DFT results

formula	functional	remark	vacuum work function of the separated metal slab [eV]	work of separation with slabs frozen at the interface geometry [J/m^2]
film of Sc$_3$Ir on hafnium oxide	DFT-r2SCAN	a learned potential made the glass	3.099	3.721